Within PET-MAD-S 1.6 (machine-learned potential), AlNb2Ta3 (No. 166) is found to have an arithmetic mean of the Voigt and Reuss shear moduli of 72.09 GPa, a Young's modulus (Voigt–Reuss–Hill average) of 188.2 GPa, an elastic constant C11 of 257.1 GPa, an elastic constant C12 of 114.5 GPa, an elastic constant C13 of 107.7 GPa and an elastic constant C33 of 274.2 GPa. A neutral molybdenum vacancy defect (VMo) (site 3 of 3) in ordered W0.5Mo1.5N (No. 115) (pure-element reservoirs, 24-atom supercell) was studied in MACE-MPA-0 (machine-learned potential), where its energy of formation equals 1.24 eV. Nitrogen at the selenium position (NSe) in AgPt2Se4 (No. 141) (1 out of 16) was studied in LDA, where its electronic density of states near the Fermi level (within about 0.4 eV) equals 0.386 states/eV per atom. Within HSEsol, the MoN2Zn (11-20) surface (No. 186) (t_film = 7.2 Å) (remark: doubtful: it includes the strain energy of another functional's geometry) is found to have a specific surface energy of 2.86 J/m^2. Within r2SCAN, the Co3FeSc4 (100) surface (No. 139) (t_film = 10.8 Å) is found to have an electronic density of states near the Fermi level (within about 0.2 eV) of 0.627 states/eV per atom, a near-E_F spin polarization of -28.20 % and a largest local spin magnetic moment μ_spin of 2.644 Bohr magnetons. A neutral chlorine vacancy defect (VCl) in Cl2Cs2F4Rh (No. 139) (simulation box of 36 atoms) was studied in r2SCAN+D3(BJ), where its M_tot per cell equals 3 Bohr magnetons and its largest local spin magnetic moment μ_spin equals 0.599 Bohr magnetons. Bi substituting for As (9-fold site) in SrRh6As4 (P-6m2) (1 in 12) was studied in PBEsol, where its electronic density of states near the Fermi level (within about 0.4 eV) equals 0.484 states/eV per atom. AgFeI4 (No. 82) was studied in r2SCANh (remark: not the ground state; doubtful), where its calculated max. energy gap near E_F equals 1.436 eV and its calculated occupied-unoccupied gap equals 1.436 eV. WC-type vanadium mononitride (No. 187) was studied in PBEsol+DMFT, where its calculated E_g equals 0.00 eV. Experimentally, VN (NaCl type, Fm-3m) has a band gap of 0 eV (a metal, no gap). Within PBEsol, a neutral tellurium-on-tin antisite (TeSn) in SSnTe (No. 109) (simulation box of 24 atoms) (remark: doubtful: this method may have relaxed the cell to another structure than the given one) is found to have an electronic density of states near the Fermi level (within about 0.4 eV) of 0.358 states/eV per atom. Within HSE06, gold at the palladium position (AuPd) in BaPdSi2Sn (No. 107) (1 out of 5) is found to have an electronic density of states near the Fermi level (within about 0.4 eV) of 0.283 states/eV per atom. Within MS-B86bl, a neutral copper vacancy defect (VCu) (site 1 of 2) in Cu3Ti5 (No. 123) (32-atom cell, Cu-rich growth conditions) (remark: doubtful: it includes the strain energy of another functional's geometry) is found to have an energy of formation of 1.52 eV. Within LDA, Ag3Al2Cu (No. 156) is found to have an electronic density of states near the Fermi level (within about 0.4 eV) of 0.296 states/eV per atom. A (11-20) thin film of Au2Ga2ScY (with a thickness of about 9 Å) was studied in HISS+SOC, where its electronic density of states near the Fermi level (within about 0.2 eV) equals 0.356 states/eV per atom. CuMnNaSe2 (No. 8) was studied in r2SCAN, where its largest local spin magnetic moment μ_spin equals 4.266 Bohr magnetons. the ordered ZnS0.25Se0.5Te0.25 (11-20) surface (No. 160) (t_film = 4.0 Å) was studied in r2SCAN, where its specific surface energy equals 0.28 J/m^2. Within HSE06, the C3HfZr2 (10-10) surface (No. 164) (t_film = 11.4 Å) is found to have a calculated E_g of 0.00 eV. Within r2SCAN, MgZnCdSe2Te (Cmc21) is found to have an average distance d_avg from Cd to the 4 nearest atoms of 2.708 Å. Zirconium at the tungsten position (ZrW) in hexagonal tungsten monocarbide (No. 187) (1 out of 18) was studied in HSE06, where its electronic density of states near the Fermi level (within about 0.4 eV) equals 0.187 states/eV per atom. the Hg2Se3Zn (11-20) surface (No. 156) (t_film = 6.3 Å) was studied in PBEsol+D3(BJ), where its ionization energy equals 5.46 eV. Within HISS+SOC, magnesium telluride (No. 59) is found to have a calculated E_g of 3.35 eV. In the lab, MgTe (phase not stated) shows a band gap of 3.6 eV. Within r2SCAN+rVV10, PdPtSi2S6 (Cm) is found to have a mean atomic volume of 20.8 Å^3/atom. Within PBEsol, the C6Hf3Nb2Ta (010) surface (No. 12) (t_film = 9.6 Å) is found to have a vacuum work function of 3.73 eV. A substitutional chromium atom (CrCu) in fcc copper (1 out of 27) was studied in r2SCAN (remark: doubtful), where its near-E_F spin polarization equals -4.15 %. Within HISS, the CoFeNi2 (10-10) surface (No. 164) (t_film = 8.5 Å) is found to have an electronic density of states near the Fermi level (within about 0.2 eV) of 0.267 states/eV per atom, a near-E_F spin polarization of -6.42 % and a largest local spin magnetic moment μ_spin of 3.291 Bohr magnetons. Gallium at the aluminum position (GaAl) (13-fold site) in Al5Fe2Ti (No. 139) (1 out of 20) was studied in PBEsol (remark: doubtful: it relaxed to a cell whose proportions differ from the given one's by over 8%), where its electronic density of states near the Fermi level (within about 0.4 eV) equals 0.843 states/eV per atom, its near-E_F spin polarization equals -31.70 %, its M_tot per cell equals 6.089 Bohr magnetons and its largest local spin magnetic moment μ_spin equals 1.074 Bohr magnetons. The (100) surface of PbZrO3 (P21/c) (13.9 Å film) was studied in PBEsol, where its ionization energy equals 5.33 eV. The (11-20) surface of MgYAu2Zn2 (P-3m1) (6.7 Å film) was studied in PBEsol, where its electronic density of states near the Fermi level (within about 0.2 eV) equals 0.637 states/eV per atom. Within PBEsol, the F7RbTl2 (100) surface (No. 65) (t_film = 10.3 Å) is found to have a calculated E_g of 2.19 eV. Within r2SCAN, a neutral lanthanum vacancy defect (VLa) in LaNi4Si (No. 65) (simulation box of 36 atoms) is found to have an average nearest-neighbor outward relaxation at the defect site of -0.064 Å and a maximum displacement of a host atom from its unrelaxed position of 0.240 Å. Scandium at the cadmium position (ScCd) in stannite-type CdCu2GeTe4 (1 out of 4) was studied in r2SCAN (remark: doubtful), where its M_tot per cell equals 0.261 Bohr magnetons and its largest local spin magnetic moment μ_spin equals 0.083 Bohr magnetons. Cd2Hg2ZnSe5 (Cm) was studied in MACE-MPA-0 (machine-learned potential), where its bulk modulus B equals 42 GPa.